Calculated properties

We ran r²SCAN on Y2H4S (R-3m) and found that its band gap pressure coefficient is -8.3 meV/GPa, its theoretical band-gap deformation potential dE_g/d ln V is 0.75 eV, its theoretical logarithmic volume derivative of the minimum direct bandgap is 0.61 eV and its hydrostatic bulk modulus is 91.1 GPa.
We ran r²SCAN+rVV10 on monoclinic Al₂CaBa₂P₄ (C2/m, No. 12) and found that its band gap pressure coefficient is -44.2 meV/GPa, its theoretical band-gap deformation potential dE_g/d ln V is 2.29 eV, its theoretical logarithmic volume derivative of the minimum direct bandgap is 2.27 eV and its hydrostatic bulk modulus is 51.9 GPa.
When triclinic C₁₇H₁₄Cu₂I₂NP (P1̄, No. 2) is calculated with r²SCAN+rVV10, the band gap pressure coefficient is -172 meV/GPa, the theoretical band-gap deformation potential dE_g/d ln V is 1.63 eV and the hydrostatic bulk modulus is 9.5 GPa.
We ran r²SCAN on triclinic Cs₃LaN₁₈ (P1̄, No. 2) and found that its band gap pressure coefficient is 60.3 meV/GPa, its theoretical band-gap deformation potential dE_g/d ln V is -1.32 eV, its theoretical logarithmic volume derivative of the minimum direct bandgap is -1.59 eV and its hydrostatic bulk modulus is 21.9 GPa.